DFT results

Mo3Si (Pm-3n), freestanding NW (wire axis ∥ [100], D = 0.78 nm), 16 atoms per repeat, as Mo12Si4 by r2SCAN => N_broken/N_bulk for bonds no longer than 3.28 Å in the ideal cut 35 %, fraction of undercoordinated atoms in the ideal bulk-cut structure 88 %
VSi2 (P6222), freestanding NW (wire axis ∥ [2-1-10], D = 1.17 nm), 39 atoms per repeat, as V13Si26 by r2SCAN => N_broken/N_bulk for bonds no longer than 2.99 Å in the ideal cut 21 %, fraction of undercoordinated atoms in the ideal bulk-cut structure 64 %
AlOs (Pm-3m), freestanding NW (wire axis ∥ [100], D = 1.17 nm), 24 atoms per repeat, as Al12Os12 by r2SCAN => N_broken/N_bulk for bonds no longer than 3.12 Å in the ideal cut 22 %, fraction of undercoordinated atoms in the ideal bulk-cut structure 67 %